Computed values

hydroxylated (-111) facet of m-HfO2 bearing 2.3 terminal and 2.3 bridging OH groups plus 2.3 adsorbed H2O per nm², F atom (bonded to 2 Hf of the surface) of reacted XeF2 (split into Xe (with no bond to the surface) and 2 × F (on Hf)), θ = 0.76 nm⁻² | HSE06 ΔSCF on r2SCAN+rVV10 geometries (remark: not checked against measurements; other products may be lower) | F 1s core-level shift (CLS) from the line of F bound to Xe in gas-phase XeF2 -1.70 eV
amorphous Si3N4 slab with 4.3 F/nm² and 4.3 NH/nm² on its surface, F atom (bonded to Si of the surface) of reacted WF6 (split into F5W (on N) and F (on Si)), θ = 0.86 nm⁻² | PBEsol ΔSCF on r2SCAN+rVV10 geometries (remark: not checked against measurements; one small patch, and a learned potential made the glass; the surface is metastable, as it has a lower form; other products may be lower) | F 1s core-level shift (CLS) from the line of F bound to W in gas-phase WF6 -2.23 eV
Si(100)-(2×1) slab with one NH2 at the same end of every dimer in a row and one H at the opposite end, F atom (in F4S, which has no bond to the surface; bonded to S; accepting an H bond from N; one of 2 alike) of reacted SF6 (split into F4S (with no bond to the surface) and 2 × F (on Si)), θ = 0.85 nm⁻² | PBEsol ΔSCF on r2SCAN+rVV10 geometries (remark: not checked against measurements; other products may be lower) | F 1s core-level shift (CLS) from the line of F bound to S in gas-phase SF6 -4.51 eV
Cl-terminated Si0.5Ge0.5(100)-(2×1) (one Cl per dimer atom), F atom (bonded to Si of the surface; F-surface Si 1.63 Å) of reacted F2 (split into 2 × F (on Si)), θ = 0.82 nm⁻² | HSE06 ΔSCF on r2SCAN+rVV10 geometries (remark: not checked against measurements; one random arrangement of the alloy; other products may be lower) | F 1s core-level shift (CLS) from F bonded to F in the free F2 molecule -5.27 eV
p(2×2)-O/Ir(111) (0.25 ML, fcc hollow), F atom (bonded to C, and to Ir of the surface) of intact adsorbed CF3, θ = 0.98 nm⁻² | RPBE ΔSCF on r2SCAN+rVV10 geometries (remark: not checked against measurements; a bond of the surface opens) | F 1s binding energy shift relative to F bonded to H in gas-phase HF (work function of the adsorbate-free surface added) -3.53 eV
hydroxylated α-cristobalite SiO2(101) (single silanols, 4.9 OH/nm²), F atom (in a molecule with no bond to the surface; bonded to I; F-I 1.83 Å) of intact adsorbed IF5, θ = 0.61 nm⁻² | r2SCAN ΔSCF on r2SCAN+rVV10 geometries (remark: not checked against measurements; less sure, as electrons probably drifted into a level that the hole pulls down) | F 1s XPS peak shift on the binding-energy scale (zero at F bonded to I in gas-phase IF5, with its heavy neighbor 1.83 Å away) -1.21 eV | final-state (screening) part of the F 1s shift (relative to F bonded to I in gaseous IF5, 1.83 Å from its heavy neighbour) -0.78 eV